DFT results

orthorhombic BaO3Zn2 (Immm); DFT (r2SCAN); mean atomic volume: 13.3 Å³/atom
NaCl-type barium sulfide, gap: HSE06, wavelength: 589, thickness: 500; an independent-particle absorption spectrum (r2SCAN, shifted to HSE06's gap); calculated offset of the absorption edge above E_g: 0.14 eV; polarization anisotropy of the absorption onset: 0.00 eV; α(589 nm): 0.00 per μm; theoretical maximum solar cell efficiency for a film 500 nm thick: 2.2 %; refractive index n (λ = 589 nm): 2.18; birefringence value (Δn) at λ = 589 nm: 0.000; vs expt.: refractive index 2.155 (at 589 nm, 298 K)
γ-CuI (F-43m); DFT (r2SCAN); electronic part of the relative permittivity at the r²SCAN level: 5.74; vs expt.: electronic permittivity 5.5 (zincblende)
Zr2Br6Cl (C2/m); hybrid DFT (HSE06); calculated band gap: 1.20 eV
CdZnSeS (R3m); r2SCAN+rVV10; total magnetic moment per atom: 0.00 Bohr magnetons per atom
orthorhombic K2Pt2Sn (Immm); DFT (PBE); total magnetic moment per atom: 0.00 Bohr magnetons per atom
InOF (Fddd); DFT (r2SCAN); compression modulus: 159 GPa
orthorhombic F6LaPbTl (Imm2); DFT (r2SCAN); ΔE_f: -3.23 eV/atom